Task: estimate the r²SCAN+rVV10 result for a 5-atom Ta cluster on bare CoSi2(111), ending in a Si-Co-Si trilayer (lowest form found, unreacted with the surface) (remark: this method missed its lab check; a larger cell may hold a lower, longer shape).
Answer: per-atom dissociation energy of the supported cluster into isolated adatoms -0.99 eV, excess energy per atom relative to the bulk metal 0.63 eV and binding energy per atom relative to free atoms (positive = bound) 7.67 eV